When wurtzite boron monophosphide (pressurized to 5 GPa) is calculated with DFT-LDA, the lattice constant a is 3.131 angstrom, the unit-cell parameter c is 5.199 angstrom, the density ρ is 3.143 g/cm^3, the avg. NN distance rNN is 1.923 angstrom, the shortest P–neighbor distance in the first coordination shell is 1.923 angstrom and the longest P–neighbour distance in the first coordination sphere is 1.944 angstrom. In the lab, BP (zincblende, F-43m) at ambient pressure shows a density of 2.91 g/cm³.